Relaxed structures from a DFT study of one B atom on free-standing monolayer h-BN with a four-atom hole (one N and its three neighbours) whose 6 rim atoms are replaced by O

They can include metastable forms, forms that only their symmetry keeps from distorting, and reference structures, such as a clean host or a free molecule. Many lattices were held, and may come from another functional. Learned potentials proposed many of the starting structures, and made any amorphous part.

A sheet (34 B, 29 N and 6 O atoms, net moment 1 μB), relaxed in r2SCAN+rVV10:
69
Lattice="14.9898 0 0 -7.4949 12.9816 0 0 0 14" pbc="T T F"
B 3.713 0.667 6.131
N 3.688 2.125 6.136
N 11.299 2.13 6.143
N 6.232 2.159 6.144
N 8.758 2.16 6.148
B 2.443 2.876 6.146
B 4.961 2.861 6.141
B 7.495 2.881 6.144
B 10.026 2.865 6.143
N 2.493 4.323 6.146
N 4.989 4.314 6.142
N 7.496 4.326 6.14
N 10.002 4.316 6.145
B 3.746 5.042 6.144
B 6.245 5.048 6.141
B 8.747 5.05 6.143
N 3.751 6.488 6.145
N 6.253 6.503 6.142
N 8.74 6.503 6.143
B 5.001 7.215 6.146
B 9.993 7.216 6.15
B 7.497 7.253 6.141
N -4.991 8.66 6.146
N 7.498 8.724 6.139
B 8.773 9.431 6.132
O -6.143 10.811 6.107
B -4.966 11.521 6.124
O -4.94 12.895 6.106
N -2.501 12.973 6.147
N 7.497 0 6.163
B 6.242 0.718 6.152
B 8.749 0.72 6.165
B 11.269 0.68 6.196
O -1.201 2.243 6.205
O 1.207 2.25 6.156
B 0.015 2.919 6.175
B 12.539 2.881 6.192
N -2.49 4.322 6.174
N 0.001 4.351 6.161
B 11.245 5.043 6.159
B -1.25 5.059 6.171
B 1.254 5.059 6.152
N -1.248 6.494 6.166
N 1.253 6.495 6.153
N 11.243 6.487 6.158
B -2.498 7.209 6.164
B 0.002 7.213 6.161
B 2.502 7.209 6.151
N -2.49 8.647 6.163
N 2.496 8.648 6.156
N 0.003 8.652 6.164
N 4.997 8.66 6.151
B -3.734 9.366 6.154
B -1.244 9.371 6.165
B 1.249 9.372 6.164
B 3.74 9.365 6.158
B 6.225 9.427 6.15
N -3.721 10.802 6.152
N -1.239 10.813 6.165
N 1.246 10.814 6.171
N 3.727 10.804 6.168
O 6.149 10.811 6.162
B -2.484 11.531 6.156
B 0.002 11.539 6.168
B 2.488 11.533 6.177
B 4.974 11.508 6.18
O 4.951 12.899 6.207
N 2.507 12.975 6.181
B 13.612 0.798 7.894

A sheet (34 B, 29 N and 6 O atoms, net moment 1 μB), relaxed in r2SCAN+rVV10:
69
Lattice="14.9898 0 0 -7.4949 12.9816 0 0 0 14" pbc="T T F"
B 6.23 0.715 5.834
B 8.723 0.717 5.838
N 6.225 2.159 5.811
N 8.726 2.16 5.818
B 7.477 2.888 5.817
N -0.018 12.971 5.828
B 3.715 0.671 5.931
B 4.971 2.87 5.887
N 4.987 4.324 5.901
N 7.484 4.335 5.856
B 6.238 5.062 5.882
B 8.732 5.059 5.947
N 6.243 6.518 5.917
B 4.991 7.23 5.943
B 7.485 7.268 5.949
O -6.148 10.819 5.924
N -1.253 10.795 5.932
N 1.223 10.798 5.907
B -4.968 11.523 5.929
B -2.492 11.522 5.919
B -0.016 11.526 5.886
B 2.461 11.526 5.918
O -4.945 12.903 5.909
N -2.509 12.966 5.878
N 2.472 12.967 5.897
B 11.222 0.68 6.044
N 3.716 2.13 5.99
B 9.978 2.87 5.956
N 9.979 4.321 6.032
B 3.749 5.057 5.996
N 3.744 6.498 5.97
N 8.726 6.513 5.976
B 2.486 7.201 6.022
B 9.983 7.215 6.041
N 2.479 8.641 5.974
N 4.984 8.675 5.967
N 7.484 8.742 5.971
N 9.988 8.66 6.013
B -3.74 9.355 6.014
B -1.256 9.352 6.021
B 1.228 9.355 5.976
B 3.721 9.371 5.966
B 6.209 9.45 5.999
B 8.764 9.437 5.969
N -3.728 10.795 5.959
N 3.706 10.812 5.97
N 11.215 2.128 6.101
N 1.241 6.475 6.145
N 11.228 6.48 6.143
N -2.499 8.624 6.07
N -0.014 8.625 6.052
O 6.125 10.834 6.068
B 4.944 11.54 6.057
O 4.911 12.926 6.129
N 2.512 4.338 6.174
B 11.225 5.036 6.206
B -2.503 7.18 6.176
B -0.015 7.183 6.174
B 2.538 2.901 6.293
B 1.256 5.045 6.313
N -1.257 6.447 6.294
N 12.452 4.304 6.476
B -1.26 5.005 6.514
B 12.34 2.852 6.653
N 0.035 4.322 6.66
O 1.421 2.296 6.81
B 0.319 2.998 7.175
B 13.285 2.232 7.852
O -0.438 2.394 8.189

A sheet (34 B, 29 N and 6 O atoms, net moment 1 μB), relaxed in r2SCAN+rVV10:
69
Lattice="14.9898 0 0 -7.4949 12.9816 0 0 0 14" pbc="T T F"
N 7.493 0.002 6.748
N -1.252 6.5 6.744
N 1.25 6.5 6.737
B -2.501 7.211 6.745
B -0.001 7.216 6.73
B 2.498 7.211 6.736
N -2.493 8.649 6.728
N 2.49 8.648 6.724
N -0.002 8.655 6.714
B -3.735 9.364 6.738
B -1.247 9.374 6.718
B 1.244 9.374 6.717
B 3.733 9.364 6.737
N -3.717 10.8 6.732
N -1.242 10.815 6.72
N 1.239 10.815 6.722
N 3.714 10.8 6.737
B -2.483 11.533 6.732
B -0.001 11.541 6.728
B 2.48 11.533 6.737
N -2.502 12.976 6.75
B 3.717 0.674 6.768
B 6.241 0.721 6.758
B 8.746 0.721 6.762
B 11.27 0.673 6.777
N 3.685 2.129 6.78
N 11.302 2.129 6.791
N 6.231 2.162 6.777
N 8.757 2.162 6.781
O -1.205 2.267 6.795
O 1.201 2.266 6.793
B -0.002 2.933 6.784
B 2.44 2.883 6.783
B 4.96 2.865 6.78
B 7.494 2.883 6.783
B 10.028 2.864 6.789
B 12.546 2.884 6.791
N -2.493 4.329 6.778
N 2.491 4.329 6.768
N 4.987 4.316 6.779
N 7.494 4.327 6.789
N 10 4.316 6.789
N -0.001 4.364 6.762
B 3.744 5.045 6.767
B 6.243 5.05 6.783
B 8.745 5.05 6.787
B 11.243 5.046 6.778
B -1.254 5.066 6.761
B 1.251 5.066 6.755
N 3.748 6.49 6.753
N 6.25 6.504 6.778
N 8.737 6.504 6.782
N 11.239 6.49 6.764
B 4.997 7.216 6.762
B 9.991 7.216 6.768
B 7.494 7.253 6.78
N -4.994 8.66 6.758
N 4.991 8.659 6.755
N 7.493 8.725 6.777
B 6.217 9.425 6.77
B 8.77 9.425 6.769
O -6.135 10.807 6.767
O 6.131 10.807 6.773
B -4.955 11.515 6.753
B 4.952 11.515 6.761
O -4.932 12.89 6.767
O 4.928 12.89 6.774
N 2.498 12.975 6.756
B -7.487 12.965 7.286
